Q: What does HSE06 on r2SCAN+rVV10 geometries give for wurtzite ZnO doped with Na on 8.33% of cation sites and charge-compensated by vacancies on 4.17% of the O sites (fully relaxed Zn44Na4O46 supercell, one special quasi-random structure) (remark: this method missed its lab check)?
A: The theoretical bandgap (counting any defect levels) is 2.26 eV.

Task: estimate the rev-vdW-DF2 result for Ni/Si-terminated NiSi(010) with one Ni atom 5.0 Å below the surface replaced by Sb (lattice constants ordered b < a < c).
Answer: signed vertical distance of Sb above the clean slab's top atoms -4.83 Å, distance of Sb from the ideal lattice position 0.17 Å, nearest-neighbor Sb–Si distance 2.57 Å, nearest-neighbor Sb–Ni distance 2.65 Å, Bader effective charge of Sb 0.07 e and maximum displacement of the host atoms 0.49 Å

Q: What does DFT-r2SCAN give for the Si_{In}-V_{O} complex in bixbyite In2O3 [Ia-3, No. 206] (charge +3, C1 symmetry, local vibrational mode: the 3rd highest of 4, mainly a stretch of O-Si) (remark: its lab check passed, but had no case like this)?
A: The Δω_harm (²⁸Si→³⁰Si at defect Si) is -4.6 cm-1 and the ¹⁶O → ¹⁸O isotope shift of the harmonic frequency for an O atom 1.69 Å from the defect Si atom is -24.0 cm-1.

Task: estimate the RPBE result for vacancy-trapped boron in cubic Ni [Fm-3m, No. 225] (FM order, equilibrium vacancy population, B2H6/H2 mixture at 1 bar per gas, ignoring compound formation) (remark: not checked against measurements).
Answer: log10 of the boron solubility (atoms per host atom) at 100 °C -2.6

Q: What does r2SCAN + one-dimensional multiphonon theory with HSE06 coupling give for the V_{As} defect in zinc-blende AsB (net magnetization 0 μB (q = +1), 1 μB (q = 0)) (remark: the same atoms are lower as another defect; other routes probably dominate; such values missed their lab check badly, and real capture can be far faster)?
A: The hole capture cross-section σ_p at 300 K via direct multiphonon emission, defect charge q = 0 before capture is 5.4e-22 cm².

Task: estimate the optB86b-vdW result for a 5-layer stack of WSe2 in AbA BcB AbA BcB CbC stacking (sites lettered from the bottom, anions in capitals) (remark: not checked against measurements; sensitive to the choice of valence shells).
Answer: interlayer adhesion energy per interface 24.98 meV Å⁻²

Task: estimate the binary-encounter-Bethe (BEB) theory on Hartree-Fock orbitals with an ωB97M-V threshold result for gaseous ZrMe(OMe) (name: methoxo(methyl)zirconium) (remark: not checked against measurements; a ground state's spin is unsure).
Answer: Maxwellian-averaged ionization rate coefficient at an electron temperature of 2 eV 1.9e-15 m³/s and Maxwellian-averaged ionization rate coefficient at an electron temperature of 3 eV 8e-15 m³/s

Q: What does DFT-r2SCAN give for the Bi_{Hf} defect in tetragonal HfO4Si [I41/amd, No. 141] (net magnetization 0 μB (q = +1), 1 μB (q = 0)) (remark: such barriers missed their lab check, and real ones can be far lower)?
A: The classical hole-capture energy barrier from the crossing of the configuration-coordinate curves, initial charge 0 is 0.02 eV and the activation barrier for capture of a hole at charge 0, Marcus model is 0.01 eV.

Task: estimate the ωB97M-V//ωB97X-D3(BJ) result for gaseous Re(CH3N(CH3)NH)Cl4.
Answer: 2S+1 (ground state) 3

Task: estimate the r2SCAN+rVV10 on rev-vdW-DF2 geometries result for an ordered monolayer of the alcohol C10H5F17O (R-OH → RO* + H*, R = 1H,1H,2H,2H-perfluorodecyl, H* on a surface anion) on uncoated wurtzite-phase ZnO (10-10) (grafting density 1.99 molecules/nm², 1 per simulation cell) (remark: this kind of calculation missed its lab check; such changes were mostly too negative).
Answer: work function change upon coating (vacuum level shift, no band bending) -0.47 eV

Task: estimate the PBE0-D3(BJ)/SMD//B3LYP-D4 result for Hf–O bond cleavage in the hafnium silicate cluster model HfF3–OSi(OH)3 by HF with H3O⁺ in aqueous solution (explicit solvation by 3 extra waters, 1 molar etchant in preassociated form, bond from metal to entering group formed first) (remark: this method missed its lab check; includes the metal's uptake of water; the metal may hold too few waters; forms with a further bridge, which can be much lower, were left out).
Answer: Gibbs energy change ΔG for forming the prereaction complex from the separated reactants at 25 °C -50.9 kJ mol⁻¹, ΔG at 25 °C from the separated reactants to the first transition state (Hf–F bond formation with hydrogen transfer) -3.4 kJ mol⁻¹, relative Gibbs energy ΔG of the intermediate (bond uncleaved, incoming non-water group bound to the metal, 25 °C, separated reactants as zero) -60.6 kJ mol⁻¹, relative free energy of TS2 at 25 °C (Hf-O cleavage, separated reactants taken as zero) -41.2 kJ mol⁻¹ and ΔG(separated reactants → product complex) at 25 °C -68.8 kJ mol⁻¹

Task: estimate the DFT-HSE06 result for the Al_{La}-N_{O} complex in hexagonal La2O3 [P-3m1, No. 164] (charge +2, spin 1/2, on the O site with 4 La at a mean 2.39 Å, about C1 symmetry, nucleus: La with 7 O at 2.39 to 2.75 Å, 5.42 Å from the atom with the most spin) (remark: the isotropic part lacks core polarization).
Answer: smallest-magnitude principal value of the HFC tensor A(¹³⁹La) 3.84 MHz, ¹³⁹La A-tensor principal component (intermediate in magnitude) 3.92 MHz and ¹³⁹La A-tensor principal component (largest in magnitude) 7.53 MHz

Q: What does HSE06 on r2SCAN geometries give for an O atom (bonded to 2 Ga and 1 Zn at 1.81 to 2.27 Å) in amorphous gallium zinc oxide with an atomic Ga:Zn ratio of 5:1 (pristine, quenched model 6) (remark: such values missed their lab check; a learned potential made the glass; the sign means little, as η is near 1)?
A: The ¹⁷O quadrupolar coupling constant C_Q is -3.89 MHz.

Q: What does detailed balance with unit sticking on optB88-vdW//rev-vdW-DF2 give for cyclo[C(CHCH3)CHCHCHCH] adsorbed on Al-terminated Ni2Al3(10-11) (remark: the same calculation in rev-vdW-DF2 missed its lab check on binding energies)?
A: The common logarithm of the desorption rate coefficient k_des in s⁻¹ at 200 °C is -11.7, the common logarithm of the desorption rate coefficient k_des in s⁻¹ at 300 °C is -6.5 and the common logarithm of the desorption rate coefficient k_des in s⁻¹ at 400 °C is -2.8.

Task: estimate the r2SCAN+rVV10 on rev-vdW-DF2 geometries result for an ordered monolayer of the silanetriol C6H3F5O3Si (O-H* + R-Si(OH)3 → O-Si(OH)2R* + H2O, R = pentafluorophenyl) on α-Al2O3(0001) hydroxylated to 15.3 bridge-bonded OH per nm² (grafting density 2.56 molecules/nm², 1 per simulation cell) (remark: not checked against measurements; the silanes aren't cross-linked).
Answer: energy change per molecule on reaction of the gas with the uncoated surface (negative if energy is released) -0.66 eV

Task: estimate the B3LYP-D4/C-PCM result for the second transition state in the aqueous oxidation of the Si-Si bond of SiF3-SiF3 (a cluster model of silicon) by H2O2 (3 further explicit waters, etchant at 1 mol/L, multistep oxidation).
Answer: Si(central)–Si(leaving) bond length 2.298 Å and imaginary frequency (absolute value) 67 cm-1

Q: What does DLPNO-CCSD(T)/CBS//B3LYP-D4 plus ωB97M-V/SMD solvation give for Si–H hydrolysis of SiH3-H (aqueous, H3PO4-assisted) (reactants plus 3 explicit H2O, etchant conc. 1 M, direct non-adduct route) (remark: this method missed its lab check)?
A: The Gibbs free energy of activation ΔG‡ at 25 °C for the greatest climb from the reactants or any previously reached minimum is 142.7 kJ mol⁻¹ and the base-10 logarithm of the per-bond Eyring rate in s⁻¹ at 25 °C and an etchant concentration of 1 mol L⁻¹ is -12.2.

Q: What does PBEsol ΔSCF on HSE06 geometries give for a Zn atom (bonded to 4 O at 1.86 to 2.02 Å; 2.0 Å from the defect's centre; 1.9 Å into the amorphous In3GaZn2O8 from the interface) at N on O's site with added H (charge +5; spin moment 1 μB; 1.8 Å into the amorphous In3GaZn2O8 from the interface) in a stack of amorphous HfO2 on an amorphous In3GaZn2O8 substrate (remark: atoms' shifts narrowly missed their lab check; one small model of the interface; the mean of any spin-split line; includes a wider rearrangement of the stack; atoms move off their sites)?
A: The ΔBE(Zn 2p) vs. the interior mean of defect-free amorphous In3GaZn2O8 is 0.88 eV.

Q: What does r2SCAN+rVV10 give for (Al, W) co-doped monoclinic HfO2 (P21/c) with 6.25% Al and 3.12% W on the cation sites (fully relaxed Hf29Al2WO64 supercell, one special quasi-random structure)?
A: The ECN(Al) is 5.2, the average bond length of Al is 1.939 Å, the ECN(Hf) is 6.6, the average bond length of Hf is 2.118 Å, the ECN(W) is 6.0 and the average bond length of W is 1.953 Å.

Task: estimate the PBEsol on rescaled r2SCAN geometries result for an unsupported (100) film with a thickness of 0.9 nm, made of cubic HfN [Fm-3m, No. 225] (4-layer slab at 300 K, current in the [011] direction) (remark: not checked against measurements).
Answer: ballistic conductance per width G/W at -0.2 eV relative to the Fermi level 11.0 G₀/nm, ballistic conductance per width G/W at -0.1 eV relative to the Fermi level 12.2 G₀/nm, ballistic conductance per width G/W at +0.1 eV relative to the Fermi level 13.5 G₀/nm and ballistic conductance per width G/W at +0.2 eV relative to the Fermi level 14.4 G₀/nm

Task: estimate the r2SCAN ΔSCF on HSE06+D3(BJ) geometries result for an O atom (bonded to 2 Hf at 1.92 to 1.96 Å with an angle of 137°; 4.7 Å from the defect's centre; 6.5 Å into the amorphous HfO2 from the other interface) at an O vacancy (charge 0; 5.1 Å into the amorphous HfO2 from the interface) in a stack of HfO2 (amorphous) on MoS2 (monolayer) (remark: atoms' shifts narrowly missed their lab check; one small model of the interface).
Answer: O 1s BE shift vs. the same atom without the defect -0.01 eV

Task: estimate the HSEsol result for Li on Be's site next to Li on Be's site in wurtzite BeO [P63mc] (in its lowest form at each charge) (remark: not checked against measurements).
Answer: relaxation volume of the defect with charge -1, electron chemical potential at the VBM 9.6 Å^3, V_rel (q = -1, E_F = CBM) 1.6 Å^3, change in formation energy per unit tensile biaxial strain in the (001) plane for charge state -1 with the Fermi level at the valence band maximum -354 meV/%, minimum ∂E_form/∂ε over orientations, uniaxial tension along [100] with lateral relaxation, charge state -1, Fermi level at E_v -137 meV/% and strain coefficient of the formation energy (tension positive) for uniaxial loading along [100] with free lateral relaxation, most positive over orientations, charge -1, Fermi level at E_V -130 meV/%

Task: estimate the DFT-HSE06 result for oxygen vacancy with incorporated sulfur near the interface between amorphous HfO2 and the amorphous InGaZnO4 beneath it (d_int = 5.7 Å (in a-HfO2, from interface #1)) (remark: one site in one model; the defect moves or rebonds away from this site; its depth differs with its charge).
Answer: total spin moment in charge state +2 0.00 Bohr magnetons, shortest bond length of the S atom, to O, charge state +2 1.688 Å and atomic charge of S in the intrinsic atomic orbital basis, charge state +2 0.08 e

Task: estimate the DFT-r2SCAN result for an O atom (bonded to 2 In and 1 Ga; 3.57 Å from the defect) at interstitial H (charge +1; as a hydroxyl; nearest metals In at 2.5 Å, In at 2.6 Å, In at 2.6 Å, In at 2.7 Å and In at 3.2 Å) in amorphous phase of In-Ga-Zn-O with 10:1:1 cation stoichiometry (remark: such values missed their lab check; a learned potential made the glass).
Answer: ¹⁷O quadrupolar coupling constant C_Q 3.73 MHz and asymmetry η_Q of the quadrupole coupling tensor 0.80

Q: What does DFT-r2SCAN give for the Cl_{i} defect in hexagonal AlCTa2 [P63/mmc, No. 194] (HCl and H2 partial pressures of 1 bar each, compound formation neglected) (remark: not checked against measurements)?
A: The log10 of the chlorine solubility (atoms per host atom) at 100 °C is -48.0, the log10 of the chlorine solubility (atoms per host atom) at 400 °C is -29.2 and the log10 of the chlorine solubility (atoms per host atom) at 800 °C is -20.3.

Q: What does ωB97M-V//r2SCAN+rVV10 with a CCSD(T) cluster correction give for the reaction C2H4(g) → C2H4* (addition to dangling bonds; one C atom bonds to the bare site) at a bare C atom on diamond (110) (H-terminated apart from the reacting site) (H on an adjacent C, 1.07 nm² surface cell) (remark: not checked against measurements)?
A: The adsorption energy of the reactant before it reacts (negative values mean binding) is -0.25 eV and the energy change on going from the separated reactants to the product is -0.11 eV.

Task: estimate the RPBE//rev-vdW-DF2 result for Ru(acac)2(CO)2 adsorbed on Ru(0001) precovered with 4.4 C2H5 per nm² (1.59 nm² cell, acac: acetylacetonate) (remark: the same calculation in rev-vdW-DF2 missed its lab check on clean surfaces; the layer rearranges into a higher form than its reference, and a lower one may exist; the search may have missed a lower arrangement of the layer).
Answer: adsorption energy ΔE_ads (exothermic negative) 3.28 eV and adsorption energy difference from the bare surface (positive if weaker) 2.76 eV

Task: estimate the DD-r2SCAN result for the P_{Si}-P_{Si} complex in alpha-quartz O2Si (overall spin moment 1 μB when the defect charge is -1, 0 μB when it is -2, metastable arrangement when it is -2) (remark: one charge is never the lowest (negative U); it has rearranged away from the named sites; one vibration describes it poorly; such barriers missed their lab check, and real ones can be far lower).
Answer: classical activation energy for electron capture at charge -1, from the CC diagram 0.06 eV and electron capture barrier from Marcus theory (initial charge state -1) 0.02 eV

Q: What does DFT-PBEsol give for the (001) surface of FeNi [P4/mmm] (L10 structure, 17.7 Å slab, relaxed in the 1×1 cell, cut between atomic planes 1.77 Å apart, with Ni outermost on one side and Fe on the other)?
A: The work function φ (on the side cut with Ni outermost) is 4.72 eV and the work function φ (on the side cut with Fe outermost) is 4.84 eV.

Q: What does TASK on r2SCAN geometries give for P63mc ZnO containing 1.2×10²¹ cm⁻³ of Ge_Zn substitutional defects (2.78% of Zn sites) (without spin-orbit coupling, r2SCAN cell size and shape kept as before doping, periodically spaced neutral dopants, local point group 3m) (remark: the same calculation in HSE06 missed its lab check; another form is close in energy, and other methods may prefer it)?
A: The ΔE_BM (pristine host, rigid-band model, equal electron density) is 1.836 eV, the optical effective mass m*_opt from rigidly filling the undoped host's conduction band with as many electrons is 0.543 mₑ and the unscreened plasma energy of the undoped host in the rigid-band approximation at the same electron concentration is 2.44 eV.

Task: estimate the DFT-r2SCAN result for interstitial H in amorphous In-Hf-Zn oxide (In:Hf:Zn = 3:1:2) (145-atom sample no. 6) (remark: a learned potential made the glass; not checked against measurements; the RPA puts such levels lower in energy).
Answer: (+1/-1) transition level below the conduction band minimum (most stable site for each charge state, hydride only for charge -1) -0.98 eV and E_C − ε(+1/-1) with each charge state at its lowest-energy site -0.39 eV

Q: What does transition-state theory with Eckart tunneling on ωB97M-V//ωB97X-D3(BJ) give for the gas-phase oxidative addition MoHCp(CO)2 + H2O → MoH2Cp(OH)(CO)2 (remark: this method missed its lab check on rates; may be far slower at low pressure)?
A: The log10 k at 100 °C (high-pressure limit, k in cm³ molecule⁻¹ s⁻¹) is -18.1, the log10 k at 200 °C (high-pressure limit, k in cm³ molecule⁻¹ s⁻¹) is -17.2, the log10 k at 300 °C (high-pressure limit, k in cm³ molecule⁻¹ s⁻¹) is -16.6 and the log10 k at 400 °C (high-pressure limit, k in cm³ molecule⁻¹ s⁻¹) is -16.1.